SnSi7C8 (space group F-43m, #216) was studied in LDA, where its electron effective mass equals 0.38 m0.

Within MS2, Sr2PbAl3Ge3H3 (space group R3) is found to have an electron effective mass of 0.27 m0.

K2TaNbO6 (space group Fm-3m, #225) was studied in PBE, where its electron effective mass equals 0.40 m0.

GaTeCl (space group Pnnm, #58) was studied in SCAN, where its electron effective mass equals 0.47 m0.

K2As2SnS6 (space group P-3, #147) was studied in RPBE, where its electron effective mass equals 0.55 m0.

Within r2SCAN+D3(BJ), In3Ga2P3As2 (space group R3m, #160) is found to have an electron effective mass of 0.07 m0.

A sheet of monoclinic indium(II) selenide (3 layers) was studied in PBE+D3(BJ), where its electron effective mass equals 0.30 m0.

GaScAl2O6 (space group P2_1/c, #14) was studied in r2SCAN, where its electron effective mass equals 0.43 m0.

Within PBE+D3(BJ), a sheet of BiSb5Te9 (space group Cm) (2 layers) is found to have an electron effective mass of 0.09 m0.

MgHgSi2S5O (space group P1, #1) was studied in WC, where its electron effective mass equals 0.19 m0.

Cd2HgSTe2 (space group Imm2, #44) was studied in r2SCAN, where its electron effective mass equals 0.06 m0.

Within mBJ, Ba2ZrPbO6 (space group P4/mmm, #123) is found to have an electron effective mass of 0.23 m0.

CsKH2F4 (space group I422, #97) was studied in PBE, where its electron effective mass equals 0.53 m0.

Within r2SCAN, SnPbGe6Te8 (space group Cm, #8) (remark: doubtful) is found to have an electron effective mass of 0.23 m0.

Al3Nb3N8 (space group P-6) was studied in LDA, where its electron effective mass equals 0.83 m0.

Within GLLB-SC, a sheet of orthorhombic tin(II) selenide (space group Pnma, #62) (2 layers) is found to have an electron effective mass of 0.16 m0.

Within PBEsol+D3, a sheet of Bi2Sb4Te9 (space group C2/m, #12) (1 layer) is found to have an electron effective mass of 0.10 m0.

A sheet of Sn2S3Se (space group Cm) (2 layers) was studied in LDA (remark: doubtful), where its electron effective mass equals 0.35 m0.

SnSiGeC3 (space group Cm, #8) was studied in PBEsol (remark: doubtful), where its electron effective mass equals 0.31 m0.

Within PBEsol, SiGeCO6 (space group P2) is found to have an electron effective mass of 0.67 m0.

SrCaPCl (space group P4/mmm, #123) was studied in rSCAN, where its electron effective mass equals 0.25 m0.

Within PBE, Sr2ScVO6 (space group I4/m, #87) (remark: doubtful) is found to have an electron effective mass of 0.92 m0.

Within PBE, MgCdZn3O5 (space group Cm, #8) is found to have an electron effective mass of 0.17 m0.

AlGaS3 (space group R3c) was studied in LDA (remark: doubtful), where its electron effective mass equals 0.43 m0.

Cs5ClBr4 (space group I4/m, #87) was studied in PBEsol, where its electron effective mass equals 0.37 m0.

antimony(III) selenide (space group Pnma, #62) was studied in LDA (remark: doubtful), where its electron effective mass equals 0.16 m0. Experimentally, it has an electron mass of 2.2 m_e.

Within PBE, SnPb2CdZnSe5 (space group Cm) is found to have an electron effective mass of 0.18 m0.

Al2AsSb (space group P3m1) was studied in PBEsol (remark: doubtful: the gap is so narrow that the bands may be inverted), where its electron effective mass equals 0.08 m0.

Within PBE+D3(BJ), a sheet of WSSe (space group R3m) (2 layers) (remark: doubtful) is found to have an electron effective mass of 0.68 m0.

Mg2SnSiO6 (space group R3, #146) was studied in PBEsol, where its electron effective mass equals 0.36 m0.

Within vdW-DF2, Cs2Au2Br3Cl3 (space group Fmm2) is found to have an electron effective mass of 0.32 m0.

Mo3WO12 (space group Im-3m, #229) was studied in r2SCAN (remark: doubtful), where its electron effective mass equals 0.23 m0.